Q: What does DFT-PBEsol give for Ta2NbC3 (tantalum niobium carbide) (P-6m2) (ε_[0001] = -2%, uniaxial)?
A: The density of states within about 0.4 eV of the Fermi energy is 0.410 states/eV per atom.